According to PBE0-D3(BJ)/SMD//B3LYP-D4, the reaction SiH(SiH3)2-SiH3 + F⁻ (Si-Si cleavage, aqueous, Si cluster model) (3 additional explicit water molecules, 1 M etchant, direct pathway without adduct formation) (remark: this method missed its lab check) has a maximum Gibbs energy rise from the reactants or any minimum to a later transition state at 25 °C of 129.6 kJ/mol and a log10 of the per-bond transition state theory rate in s⁻¹ at 25 °C in 1 M etchant of -9.9.
According to ωB97M-V/SMD//B3LYP-D4, the removal of residual Cl from SiO2 via Si–Cl cleavage by OH⁻(aq) in the cluster model Si(OSiH3)3-Cl (3 additional explicit water molecules, 1 M etchant, direct pathway without adduct formation) (remark: this method missed its lab check) has a maximum Gibbs energy rise from the reactants or any minimum to a later transition state at 25 °C of 44.4 kJ/mol, a log10 of the per-bond transition state theory rate in s⁻¹ at 25 °C in 1 M etchant of 5.0 and a log10 k_Eyring (second order, per bond, k in L mol⁻¹ s⁻¹, dilute limit, 25 °C) of 5.0.